| Crystal | Space group | Case | Method | Result |
|---|---|---|---|---|
| monoclinic Ca6N3Se | P21/m, monoclinic | - | r2SCAN shifted to the HSE06 gap | long-wavelength refractive index 2.51; high-frequency dielectric constant 6.33; real part of the complex refractive index at 589 nm 2.47; optical anisotropy Δn in the long-wavelength limit 0.158; birefringence value (Δn) at λ = 589 nm 0.494; photon energy hν at the 1 per micron onset of direct absorption 1.41 eV |
| α-GeTe | R3m | - | OFR2 | elastic stiffness coefficient c33 44.2 GPa; elastic stiffness coefficient c44 36.4 GPa; elastic stiffness coefficient c66 41.9 GPa |
| rhombohedral PuNCl | R-3m, rhombohedral | - | r2SCAN+rVV10 | depth of the opposite-spin VBM below the overall VBM 0.71 eV; E_CBM(opposite spin) − E_CBM 1.08 eV |
| Y2CuAuGe2 | P3m1 | - | r2SCAN | main component Vzz of the EFG tensor at Au 28.9 ×10²¹ V/m²; electric field gradient asymmetry η at the gold nucleus 0.00 |
| orthorhombic Ga2AuAgCa | Imm2, orthorhombic | 197Au Mössbauer spectroscopy | r2SCAN | quadrupolar splitting for Au 1.86 mm/s; main component Vzz of the EFG tensor at Au 16.6 ×10²¹ V/m²; electric field gradient asymmetry η at the gold nucleus 0.59 |
| monoclinic Ir2SrSb2 | C2/m, monoclinic | 193Ir Mössbauer spectroscopy | r2SCAN | quadrupolar splitting for Ir 1.96 mm/s; main component Vzz of the EFG tensor at Ir 12.6 ×10²¹ V/m²; electric field gradient asymmetry η at the iridium nucleus 0.26 |
| tetragonal Ru2K4OF10 | I4/mmm, tetragonal | - | r2SCAN shifted to the HSE06 gap | real part of the complex refractive index at 589 nm 2.48 |
| rhombohedral MnMg3Cl8 | R-3m, rhombohedral | - | r2SCAN+SOC | Mn orbital moment for magnetization along [−0.62 0.62 1] 0.005 Bohr magnetons; orbital moment μL of Mn with magnetisation parallel to [110] 0.005 Bohr magnetons |